DFT results

HSE06+D3 run on C28H16N2 (space group C2/c), at 1.5 GPa finished: calculated E_g = 2.1 eV
TASK run on rhombohedral TaCsF₆ (space group R3̄) finished: calculated E_g = 8.0 eV
DFT (LDA) run on orthorhombic Zn₂Cd₂MgO₅ (space group F222) finished: calculated E_g = 0.4 eV
HISS run on cubic PtBa₄ (space group Pm3̄m), +0.75% equibiaxial strain in (001) finished: calculated E_g = 0.0 eV
DFT-HSE06 run on orthorhombic TaSr₂NO₃ (space group Immm), ε_biax = +3% in the (001) plane, all other strains zero finished: calculated E_g = 1.8 eV
RS-DDH run on monoclinic MgSrO₄ (space group C2), +1.5% equibiaxial strain in (100) finished: calculated E_g = 6.0 eV
DFT-PBEsol run on rhombohedral Zn₄SnSe₂Te₃ (space group R3m) finished: calculated E_g = 0.0 eV
MS-B86bl run on tetragonal Ga₄In₃PtSr₂ (space group P4̄m2) finished: calculated E_g = 0.0 eV
vdW-DF-cx run on double perovskite AgCs₂AsCl₆ finished: calculated E_g = 1.1 eV
LAK run on tetragonal GaIn₂Te₂S (space group P4mm), pressure: 4 GPa finished: calculated E_g = 0.0 eV
PBEsol+DMFT run on rhombohedral Zn₂SbTi₃O₈ (space group R3̄m), -1% equibiaxial strain in (101̄0) finished: calculated E_g = 0.0 eV
vdW-DF2 run on α-CO, pressure: 0.5 GPa finished: calculated E_g = 5.7 eV